Computed values

Calculations on Sn on Y's site in cubic Y2O3 [Ia-3] (charge -2, spin 1/2, on the Y site with 6 O at a mean 2.28 Å, about C3 symmetry, nucleus: Y with 6 O at 2.25 to 2.32 Å, 5.9 Å from the atom with the most spin, mean of 3 alike) with HSE (remark: this charge is never the stable one; the isotropic part lacks core polarization) yield a smallest-magnitude principal component of A(⁸⁹Y) of -0.60 MHz, an intermediate-magnitude principal value of the ⁸⁹Y hyperfine tensor of -0.62 MHz and a ⁸⁹Y HFC principal value (largest in magnitude) of -0.90 MHz.